| compound | space group | system | theory | remark | result |
|---|---|---|---|---|---|
| wurtzite gallium mononitride | - | complex of Mg on the Ga site and Fe on the Ga site, charge 0, Cs symmetry, local vibrational mode: the 2nd highest of 3, in a phonon gap | DFT-r2SCAN | its lab check passed, but had no case like this | harmonic frequency ω 371 cm⁻¹; harmonic vibrational wavenumber after ²⁴Mg → ²⁶Mg substitution of the defect Mg atom 365 cm⁻¹ |
| bond-breaking step HCOOH* → CHOH* + oxygen adatom on molybdenum (110) with a preadsorbed (CH3)3CN density of 1.7 nm⁻² | - | cell cross-section 1.75 nm^2 | r2SCAN+rVV10//rev-vdW-DF2 | the same calculation in rev-vdW-DF2 missed its lab check on clean surfaces' barriers | activation barrier relative to the adsorbed reactant 0.42 eV; activation energy of the reverse reaction from the separately adsorbed products 1.74 eV |
| amorphous In-Ga mixed oxide with a molar In-to-Ga ratio of 1:1 | - | O atom (bonded to 2 In and 1 Ga; 2.76 Å from the defect) at interstitial H (charge -1; as H on metal; nearest metals Ga at 1.5 Å, Ga at 1.7 Å, Ga at 2.9 Å, In at 3.0 Å and In at 3.3 Å) | DFT-r2SCAN | such values missed their lab check; a learned potential made the glass; usually not the lowest form at this charge | oxygen-17 quadrupolar coupling C_Q 6.29 MHz; quadrupole asymmetry parameter η 0.43 |
| AbC AcB-stacked PtSSe on PtS2, with PtSSe ordered Se-Pt-S from the bottom | - | atomic planes listed from the bottom, A/B/C for anions, layers strained to share one in-plane unit cell | DFT (LDA) | not checked against measurements | valence band edge referenced to the upper vacuum level -6.087 eV; conduction-band minimum (CBM) measured from the upper-surface vacuum level -5.244 eV |
| α-quartz SiO2 | P3221 | Zr on Si's site next to interstitial O, net spin 1 μB at charge -1 and 0 μB at charge -2, in a metastable form at charge -1 | DFT-r2SCAN | such values missed their lab check | reorganisation energy λ for q = -1, starting at the q = -2 equilibrium geometry 1.42 eV; SHR in charge state -1, from the geometry of charge state -2 41; effective mode energy in charge state -1, one-dimensional -1/-2 configuration coordinate 29 meV; reorganisation energy λ for q = -2, starting at the q = -1 equilibrium geometry 1.96 eV; SHR in charge state -2, from the geometry of charge state -1 51; effective mode energy in charge state -2, one-dimensional -1/-2 configuration coordinate 34 meV |
| 2H-moly disulfide | - | C on the S site, μ_tot(q = 0) = 0 μB, μ_tot(q = -1) = 1 μB | DFT-r2SCAN | such barriers missed their lab check, and real ones can be far lower | activation barrier for capture of an electron at charge 0, Marcus model 0.78 eV; classical barrier for hole capture at charge state -1 (configuration-coordinate diagram) 0.64 eV; ΔEb for h⁺ capture (Marcus), initial charge state -1 0.25 eV |
| wurtzite aluminium nitride | - | complex of Ca on the Al site and B on the Al site, energetically preferred configuration in each charge state | DD-r2SCAN | not checked against measurements | (+1/0) defect level above the top of the valence band 1.02 eV; linear pressure coefficient of ε(+1/0) − E_VBM 0 meV/GPa; d[EC − ε(+1/0)]/dP 44 meV/GPa |
| aqueous Si(GeH3)(OH)2-GeH3 + HF reaction (Si–Ge cleavage, SiGe cluster model) | - | 1 extra explicit H2O, 1 M etchant, associative mechanism | B3LYP-D4/C-PCM | this method missed its lab check; ωB97M-V's barriers for Ge and SiGe are far above those from measured etch rates | Gibbs free energy rise ΔG (25 °C, between the two barrier-defining points of ωB97M-V) 88.3 kJ mol⁻¹ |
| aqueous conversion of [Fe(C5H8NO4)(OH)(H2O)3]⁺ (octahedral, sextet, ligand bound by 1 amine N and 1 carboxyl O, protonated at carboxyl O) to [Fe(C5H8NO4)(OH)(H2O)4]⁺ (octahedral, sextet, ligand bound by 1 carboxyl O, protonated at amine N) | - | balanced by liquid water; ligand, in any protonation state: L-glutamate | PBE0-D3(BJ)/SMD//B3LYP-D4 with no outer waters | not checked against measurements | standard free energy change ΔG° at 25 °C 10.2 kJ mol⁻¹ |
| clean Ru(0001) | - | band of the C-H stretch of CH3 bonded to N (the 2nd highest in wavenumber of 3 such; one mode per cell) at the reacting site after the step SiMe3* → SiMe2* + Me* (earlier: SiMe3(NMe2) dissociates at its bond to NMe2), supercell cross-section 1.0 nm² | r2SCAN+rVV10 | not checked against measurements; the product may have lower forms | IR intensity per cell from the dynamic dipole normal to the surface 0.3 km/mol |
| a 4-atom Bi cluster on bare GaAs(110) | - | lowest heaped or upright form | r2SCAN+rVV10 | - | d_min(Bi-Bi) in the cluster 3.01 Å; nearest-neighbour distance to surface As 2.69 Å; net Bader charge of the cluster 0.36 e; cluster net spin magnetic moment from Hirshfeld analysis 0.0 μB; adhesion energy relative to the free cluster frozen in its supported geometry (positive = bound) 4.02 eV |
| O vacancy near the interface of a-HfO2 on ML MoS2 | - | distance to interface 2 = 6.1 Å, in a-HfO2, Hf coordination number 3 | r2SCAN+rVV10 | one site in one model; shallow levels aren't counted; a lower structure may be missing | lowest-energy charge state throughout the monolayer MoS2 gap 2 e |